Computed values

| Crystal | System | Theory | Shortest Mg-Ru distance from the solute [Å] | Bader charge of the Mg solute [e] | Voronoi volume of the Mg solute [Å³] |
|---|---|---|---|---|---|
| magnesium impurity at the (10-12)[1-210] symmetric tilt boundary in hexagonal close-packed ruthenium | lowest-energy site, one solute atom per 0.69 nm² | DFT (r2SCAN) | 2.63 | 1.60 | 15.6 |